DFT results

According to HSE03, Sc2Bi2TeSe in P4mm (-1% biaxial strain in the (100) plane) has a cell volume per atom of 25.7 Å^3/atom.

According to r²SCAN+D3(BJ), F₄Sb in #1 has a directionally averaged hole effective mass (harmonic mean) of 1.631 m0.

At the DFT (r2SCAN) level, S₅TeW₂Zr in #156 (remark: doubtful: it includes the strain energy of another functional's geometry) shows an E_f of -0.91 eV/atom.

At the AM05 level, Ba₂SnTe₃ in #15 (remark: doubtful) shows a directionally averaged hole effective mass (harmonic mean) of 1.302 m0.